At the DFT-PBEsol level, AgCuTa2O6 in R32 ([0001] axis strained uniaxially by -1%) shows a mean transverse strain of 0.349 %.
According to PBE+D3(BJ), LaOBiS2 in P4/nmm (+1.5% uniaxial strain along [110]) has a mean transverse strain of -0.369 %.
At the DFT-PBEsol level, Nb4AlC3 MAX phase ([1-100] axis strained uniaxially by +0.75%) shows a mean transverse strain of -0.190 %.
According to DFT-PBEsol, CoCu in P63/mmc ([1-100] axis strained uniaxially by +1.6%) has a mean transverse strain of -0.495 %.
At the DFT-PBE level, kesterite-type CZTS ([001] axis strained uniaxially by -0.8%) shows a mean transverse strain of 0.303 %.
According to DFT-PBE, chalcopyrite copper gallium telluride ([001] axis strained uniaxially by +1.5%) has a mean transverse strain of -0.510 %.
At the DFT-PBE level, SnSi3Ge4 in P-4m2 ([001] axis strained uniaxially by +0.8%) shows a mean transverse strain of -0.213 %.
According to DFT-PBEsol, NaLi2H3 in P-3m1 ([11-20] axis strained uniaxially by -1%) has a mean transverse strain of 0.135 %.
At the PBE+D3(BJ) level, W2MoS4Se2 in P3m1 (-2% uniaxial strain along [0001]) shows a mean transverse strain of 0.131 %.
According to DFT-PBE, rutile germanium dioxide ([001] axis strained uniaxially by -1.5%) has a mean transverse strain of 0.576 %.
At the PBE+D3(BJ) level, Au2WS4 in P-42m (+1.5% uniaxial strain along [110]) shows a mean transverse strain of -0.546 %.
According to DFT-PBEsol, Na2LaNdO4 in I-4m2 ([110] axis strained uniaxially by +3%) has a mean transverse strain of -1.113 %.
At the DFT-PBEsol level, BaAg2Pb in R-3m ([0001] axis strained uniaxially by -3%) shows a mean transverse strain of 0.497 %.
According to DFT-PBEsol, yttrium orthoaluminate in R-3c ([0001] axis strained uniaxially by -2.4%) has a mean transverse strain of 0.441 %.
According to DFT-PBE, YScAlN3 in P3m1 ([1-100] axis strained uniaxially by +0.8%) has a mean transverse strain of -0.212 %.
According to DFT-r2SCAN, ThRu2Ge2 in I4/mmm ([110] axis strained uniaxially by -0.8%) has a mean transverse strain of 0.208 %.